Calculated properties

HSE06 predicts that a Ni-for-Zn substitution in zinc-blende ZnSe (F4̄3m) (remark: this method missed its lab check on levels) has a zero-phonon line for hole capture in charge state -1 of 1.80 eV, a Franck–Condon shift for hole capture at charge -1 of 0.22 eV, an average phonon energy for hole capture in charge state -1 of 23 meV, a S (Huang–Rhys, lower bound) for h⁺ capture at q = -1 of 9.8, a classical activation energy for non-radiative capture of a hole by the defect with charge -1 of 2.82 eV and a vertical emission energy for radiative hole capture by the -1 state of 1.58 eV.

LAK on r²SCAN geometries gives an O atom (neighbours Ga at 1.82 Å (which has 4 O), Zn at 1.94 Å (4 O), In at 2.13 Å (4 O); 2.93 Å from the defect) at an O vacancy holding one H (charge -1; as H on metal; the missing O was bonded to 1 In and 2 Ga; nearest metals Ga at 1.6 Å, In at 2.1 Å, Ga at 2.5 Å, Zn at 3.4 Å and In at 3.5 Å) in InGaZnO₄ in a low-density amorphous state at 5.53 g/cm³ (remark: such values missed their lab check; a learned potential made the glass; metals trap two of the electrons, and in HSE06 such forms are almost never as stable as charge +1; includes a lasting rearrangement of the glass) a ¹⁷O NMR quadrupolar coupling parameter C_Q of 5.39 MHz and an EFG asymmetry parameter η of 0.41.

B3LYP-D4/C-PCM gives the second transition state in the aqueous cleavage of the Si-O bond of SiF3-OPO(OH)2 (a cluster model of phosphosilicate glass) by water (3 further explicit waters, in pure water, associative path; at this point: H transfer) a Si(central)–O(leaving) bond length of 1.656 angstrom and an absolute value of the imaginary frequency of 543 cm⁻¹.

r²SCAN+rVV10 predicts that Hf₀.₅Zr₀.₅O₂ in the polar orthorhombic Pca2_1 structure with Y replacing 12.5% and Ge replacing 6.25% of the cations, charge-balanced by vacancies on 3.12% of the O sites (stress-free, one Hf₁₃Zr₁₃Y₄Ge₂O₆₂ SQS, monodomain, 1 = long axis, 3 = polarization direction with fluorite as the nonpolar reference) (remark: not checked against measurements) has a d31 piezoelectric coefficient of -0.2 pm/V, a d32 piezoelectric coefficient of -1.7 pm/V, a d15 piezoelectric coefficient of 1.0 pm/V and a d24 piezoelectric coefficient of 11.7 pm/V.

LAK on r²SCAN geometries predicts that interstitial H (charge 0; as H on metal; nearest metals Zn at 1.7 Å, Zn at 2.3 Å, Ga at 2.9 Å, Ga at 3.2 Å and Ga at 3.3 Å) in a-InGaZnO (In:Ga:Zn = 3:2:1) (remark: not checked against measurements; a learned potential made the glass; the structure isn't a minimum in HSE06; this form is never the stable one in HSE06) has a second-moment width √M2 of the full In, Ga and H ESR hyperfine envelope of 15.1 mT, a standard deviation of the complete electron paramagnetic resonance line shape from hyperfine coupling to all indium, gallium and hydrogen nuclei but the single largest contributor of 4.7 mT and a fractional spin participation ratio in a supercell of approximately 170 atoms of 0.037.

rev-vdW-DF2 on r²SCAN+rVV10 geometries gives the reaction Hf-O + H2O → Hf-OH + H-O of one molecule with one Hf-O bond in vitreous HfO₂ (single typical site: bond length 2.48 Å, Hf under attack with 7 O neighbors, departing O with 3 Hf neighbors and angles to the bond of 96° and 138°) (remark: the same calculation in r2SCAN+rVV10 missed its lab check on reaction energies; a learned potential made the glass; other bonds change too; the search is unsure in glasses with a metal; includes a lasting rearrangement of the glass; the search may have missed a lower form) a ΔEr with respect to the isolated gas molecule and the empty glass host (exothermic if < 0) of 0.10 eV.

rev-vdW-DF2//PBE0-D3(BJ) predicts that the gas-phase reaction C2H2 → CHC + H has a molar reaction enthalpy at 298 K of 561.7 kJ mol⁻¹.

LAK + Landauer transport predicts that the Σ33 (714)[11-2] symmetric tilt grain boundary in fcc Rh (remark: the same calculation in r2SCAN missed its lab check; the boundary changed form in its last relaxation) has an area-normalized resistance of 0.343 fΩ m², a mean electron reflection probability of 44.8 % and a conductance per area from the Landauer formula of 1.307 ×10¹⁵ S/m².

HISS gives a normal As-As bond close to the interface between Al₂O₃ and the As-terminated In₀.₅Ga₀.₅As(001) surface (1.2 Å into the In0.5Ga0.5As from interface 1, the upper As-terminated (001) face of In0.5Ga0.5As against Al2O3, at a site bonded to 1 As + 1 Ga + 1 In) (remark: one site in one model; one charge is only metastable; the same calculation in HSE06 missed its lab check) a (+2/+1) charge transition level above the VBM of In₀.₅Ga₀.₅As of -0.19 eV.

ωB97M-V//ωB97X-D3(BJ) predicts that the gas-phase dissociation HfF4(OMe2)⁺ (in loosely held pieces) → HfF4 + Me2O⁺ (remark: not checked against measurements) has a dissociation energy at 0 K of 0.26 eV.

RPBE + transition-state theory with r²SCAN vibrations predicts that Al_Ni-V_Ni pair in Al₃Ni₅ (Cmmm) (in the setting with a < b) (remark: the same calculation in r2SCAN missed its lab check on diffusion in compounds) has a base-10 logarithm of the c-axis defect diffusivity in cm²/s at 300 °C of -16.5.

PBEsol + Boltzmann transport with a constant mean free path predicts that Ni₆Si₂B (P6̄2m) (r2SCAN-relaxed structure) (remark: not checked against measurements) has an orbital contribution to the transverse MR ratio (3-axis avg., B·λ = 100 T·nm) of 1.1 %, an orbital contribution to the transverse MR ratio (3-axis avg., B·λ = 1000 T·nm) of 34 %, a longitudinal orbital MR (three-axis average, field × mean free path = 100 T nm) of 0.45 % and a longitudinal orbital MR (three-axis average, field × mean free path = 1000 T nm) of 12 %.

r²SCAN+rVV10 predicts that wurtzite GaN with 2.08% Zn on the cation sublattice and 2.08% O on the anion sublattice (zero stress, one Ga₄₇ZnN₄₇O special quasirandom structure (SQS)) (remark: not checked against measurements) has a cell length a of 3.178 angstrom and a c lattice parameter of 5.176 angstrom.

r2SCAN gives an O atom (bonded to 3 In and 1 Zn; 3.75 Å from the defect) at an O vacancy (charge 0; the missing O was bonded to 1 In and 3 Zn; nearest metals Zn at 1.7 Å, In at 1.9 Å, Zn at 2.1 Å, Zn at 2.4 Å and Zn at 3.2 Å) in amorphous In-Zn-O with In:Zn = 1:3 (remark: such values missed their lab check; a learned potential made the glass; it may ionize in a larger cell; the sign means little, as η is near 1) a ¹⁷O NMR quadrupolar coupling parameter C_Q of -2.01 MHz and an EFG asymmetry parameter η of 0.93.

r²SCAN ΔSCF predicts that an O atom (bonded to 1 Al at 1.90 Å, 1 Ti at 1.92 Å and 1 Hf at 2.09 Å; bonded to the added Al; 1.5 Å into the amorphous HfO2 from the electrode's outer plane) at Al on N's site (0.7 Å outside the electrode's outer plane) in a stack of TiN(001)/amorphous HfO₂/TiN(001) with an excess of 5.2 O atoms nm⁻² (remark: atoms' shifts narrowly missed their lab check; one small model of the interface; the stack has a lower, rebuilt form; includes a wider rearrangement of the stack; atoms move off their sites; the shift's zero is unsure by a few tenths of an eV) has a shift in the oxygen 1s core-electron binding energy from its mean between 3 and 5.5 Å from the metal in defect-free amorphous HfO₂ of 0.18 eV.

r²SCAN + transition-state theory with a kT/h prefactor gives a regular Ga-O bond near the interface of Al2O3 on Ga-terminated GaAs(001) (0.6 Å into the amorphous Al2O3 from interface 1, the upper cation-terminated (001) face of GaAs against Al2O3, total charge 0, reaction: Ga-O + H2 → Ga-H + H-O) (remark: one path at one site in one model; not checked against measurements) a log10 of the zero-point-energy-corrected forward reaction frequency in Hz (s⁻¹) at 125 °C of 1.3, a log10 of the zero-point-energy-corrected forward reaction frequency in Hz (s⁻¹) at 400 °C of 6.3, a log10 k_−1 (k_−1 in s⁻¹, reverse step, ZPE-corrected) at 125 °C of 8.9 and a log10 k_−1 (k_−1 in s⁻¹, reverse step, ZPE-corrected) at 400 °C of 10.8.

r²SCAN on r²SCAN+rVV10 geometries predicts that a surface Al atom (bonded to 5 O; 0.6 Å below the adsorbate-free surface's top heavy atom) beside reacted Ta(NMe2)5 (split into C8H24N4Ta (on Al and O) and C2H6N (on Al)) on bare α-Al₂O₃ (0001) substrate (at a coverage of 0.73/nm²) (remark: other products may be lower) has a net Bader charge of the aluminum atom in the ground state of 2.47 e and a QTAIM charge of Al in the presence of the core hole, including the hole's charge of 2.90 e.

binary-encounter-Bethe (BEB) theory on Hartree-Fock orbitals with an ωB97M-V threshold predicts that gaseous GeCl4(py) (name: tetrachloro(pyridine)germanium) (remark: not checked against measurements) has a maximum total electron ionization cross section σ_max of 26.0 Å² and an E(σ_max) for electron-impact ionization of 74 eV.

BEEF-vdW on rev-vdW-DF2 geometries gives an ordered monolayer of the thiol C10H5F17S (R-SH → RS* + ½ H2, R = 1H,1H,2H,2H-perfluorodecyl) on clean Ru(0001) (areal density 2.65 nm⁻², 1-molecule supercell) (remark: not checked against measurements) an average reaction energy per adsorbate (uncoated surface and gas as reference, negative = favourable) of -2.65 eV and a WF of the uncoated surface of 5.24 eV.

B3LYP-D4/C-PCM predicts that the first transition state in the aqueous cleavage of the Ge-Cl bond of Ge(OH)3-Cl by HF2⁻ (3 further explicit waters, etchant at 1 mol/L, associative path; at this point: Ge-F forms and H transfer) has a Ge(central)–Cl(leaving) bond length of 2.218 angstrom, an absolute value of the imaginary frequency of 128 cm⁻¹, a bond-forming Ge–F distance of 2.379 angstrom and a bond angle between the attacking and departing groups of 173 °.

PBE0-D3(BJ)//ωB97X-D3(BJ) gives the gas-phase dissociation BH2(NEtMe) → BH2 + NEtMe (remark: not checked against measurements) a 0 K bond dissociation energy of 5.47 eV.

r²SCAN+rVV10 predicts that Hf₀.₅Zr₀.₅O₂ in the polar orthorhombic Pca2_1 structure with La replacing 6.25% and Ce replacing 3.12% of the cations, charge-balanced by vacancies on 1.56% of the O sites (zero stress, one Zr₁₅Hf₁₄La₂CeO₆₃ special quasirandom structure (SQS)) has a cell volume divided by the number of cation sites of 34.43 Å³ and a mean anion polar displacement (fluorite reference) of 0.262 angstrom.

rev-vdW-DF2 predicts that incoming H atom adsorbed on Mo(110) with 14.3 O per nm² already on the surface (cell cross-section 1.12 nm^2) (remark: the layer rearranges into a higher form than its reference, and a lower one may exist; an adsorbed atom has sunk below the surface; the search may have missed a lower arrangement of the layer) has a closest H(ads)–Mo(surf) contact of 1.84 angstrom.

HISS gives an O vacancy with added H near the interface of amorphous SiO2 on amorphous InGaZnO4 (model 2) (0.5 Å into the amorphous SiO2 from interface 2) (remark: one site in one model; the passivant doesn't stay bonded at the defect; its depth differs with its charge; the same calculation in HSE06 missed its lab check) a +3/+1 trap level above the valence band edge of amorphous InGaZnO₄ of 2.71 eV.